First-principles data

PW6B95-D3(BJ)//ωB97X-D3(BJ) predicts that the gas-phase abstraction Rh(EtCp)(CO)2 + O → Rh(cyclo[C(CH2CH2)CHCHCHCH])(CO)2 + OH (remark: the same calculation in ωB97M-V missed its lab check on activation energies; the saddle lies below the separated products) has an activation enthalpy at 298 K relative to the separated reactants on the triplet surface of -35.6 kJ mol⁻¹.
r²SCAN-D4//ωB97X-D3(BJ) predicts that the vapor-phase protonolysis of Rh(Me-amd)(CO)$_{2}$ with N$_{2}$H$_{4}$, releasing N,N'-dimethylacetamidine (HMe-amd) and leaving Rh(NH$_{2}$NH)(CO)$_{2}$ (HMe-amd: N,N'-dimethylacetamidine, Me-amd: N,N'-dimethylacetamidinate) (remark: the same calculation in ωB97M-V missed its lab check on activation energies; the saddle lies below the separated products) has a ΔH‡ (298 K, singlet path, vs. separated reactants) of -37.5 kJ mol⁻¹.
PW6B95-D3(BJ)//ωB97X-D3(BJ) gives the gas-phase oxidative addition Mo(EtCp)2 + CH4 → MoH(EtCp)2(CH3) (remark: the same calculation in ωB97M-V missed its lab check on activation energies) an activation enthalpy at 298 K relative to the separated reactants on the triplet surface of 167.1 kJ mol⁻¹.
ωB97M-V//ωB97X-D3(BJ) predicts that the gas-phase reaction Ru(C2H5)Cp(CO)2 + Si(OH)(NH2)3 → Ru(OSi(NH2)3)Cp(CO)2 + C2H6 (second reactant: a molecular model of a silanol on nitride; surface modeled: silicon nitride) (remark: not checked against measurements; another of the model's groups binds in the highest saddle, which may lie too low) has a ΔH‡ (298 K, singlet path, vs. separated reactants) of 153.3 kJ mol⁻¹.